Computed values

## MgAg2Zn intermetallic in P4/mmm, #123, on the lattice of MgAg2Sn
WC results
electronic DOS in a window of about ±0.2 eV centered on the Fermi energy: 0.317 states/eV per atom

## NiAgSn2 intermetallic in P21/m, #11, -4.5% uniaxial strain along [010], other dimensions held
GGA-PBEsol results
electronic DOS in a window of about ±0.2 eV centered on the Fermi energy: 0.357 states/eV per atom
strain energy: 15.68 meV atom⁻¹
uniaxial tensile stress (negative in compression): -6.447 GPa

## HfCu4Zn intermetallic in F-43m, #216, -1% uniaxial strain along [110]
LDA results
electronic DOS in a window of about ±0.2 eV centered on the Fermi energy: 0.196 states/eV per atom

## TiGa7 intermetallic in Fm-3m, #225, -0.5% biaxial strain in the (001) plane
GGA-PBEsol results
electronic DOS in a window of about ±0.2 eV centered on the Fermi energy: 0.525 states/eV per atom
strain energy: 0.349 meV atom⁻¹
half-trace of the in-plane stress tensor (compression negative): -0.538 GPa

## 1T-titanium ditelluride, -1% uniaxial strain along [11-20]
r2SCAN+rVV10 results
electronic DOS in a window of about ±0.2 eV centered on the Fermi energy: 0.420 states/eV per atom
⟨v_F⟩: 4.139 10⁵ m/s

## In2B2As3Sb in Fmm2, #42
AM05 results
electronic DOS in a window of about ±0.2 eV centered on the Fermi energy: 0.053 states/eV per atom

## VMnIrNi intermetallic in Pmmm, #47
GGA-PBEsol results
remark: doubtful
electronic DOS in a window of about ±0.2 eV centered on the Fermi energy: 0.792 states/eV per atom
⟨v_F⟩: 3.249 10⁵ m/s
spin polarisation near the Fermi level: 3.77 %
maximum spin magnetic moment on a single atom: 1.882 Bohr magnetons
magnetocrystalline anisotropy energy (positive for an easy axis): -0.337 meV atom⁻¹
magnetocrystalline anisotropy energy per unit volume (positive values favor an easy axis): -4.493 MJ/m³

## CoSi in C2/m
AM05 results
electronic DOS in a window of about ±0.2 eV centered on the Fermi energy: 0.494 states/eV per atom

## PtCuF6 (platinum copper fluoride) in R-3, #148, at 4 GPa
r²SCAN results
remark: doubtful: the cells may be in different spin or electronic states, so their differences needn't come from the stated change
electronic DOS in a window of about ±0.2 eV centered on the Fermi energy: 0.643 states/eV per atom

## ScHfAu4Si2 (scandium hafnium gold silicide) in Amm2, #38
r2SCAN-L results
electronic DOS in a window of about ±0.2 eV centered on the Fermi energy: 0.289 states/eV per atom

## CsAgPdSe2 (cesium silver palladium selenide) in Imm2, #44, on the lattice of CsKPdSe2
LDA results
electronic DOS in a window of about ±0.2 eV centered on the Fermi energy: 0.054 states/eV per atom

## CoNiC2 (cobalt nickel carbide) in Pm, #6
GGA-PBEsol results
electronic DOS in a window of about ±0.2 eV centered on the Fermi energy: 0.759 states/eV per atom
⟨v_F⟩: 2.463 10⁵ m/s

## A15 Nb3Si in Pm-3n, #223, +2.4% uniaxial strain along [001], other dimensions held
HSE results
electronic DOS in a window of about ±0.2 eV centered on the Fermi energy: 0.761 states/eV per atom

## CuCdGe2As4 in I-4, #82, +2.4% biaxial strain in the (001) plane, other dimensions held
r²SCAN results
remark: doubtful: the average over energy may be far from the value at the Fermi level itself, and can even change the other way
electronic DOS in a window of about ±0.2 eV centered on the Fermi energy: 0.491 states/eV per atom

## ZrCo3Ge2Si2 in Pm, #6
GGA-PBEsol results
electronic DOS in a window of about ±0.2 eV centered on the Fermi energy: 0.687 states/eV per atom
Voigt–Reuss–Hill shear modulus: 52.00 GPa
Hill-averaged Young's modulus: 140.8 GPa
ν_H: 0.354
polycrystalline longitudinal elastic wave velocity v_l: 5.631 km/s
transverse sound velocity v_t of the polycrystalline aggregate: 2.678 km/s

## HfSnMgN (hafnium tin magnesium nitride) in Cmcm, #63
LDA results
electronic DOS in a window of about ±0.2 eV centered on the Fermi energy: 0.387 states/eV per atom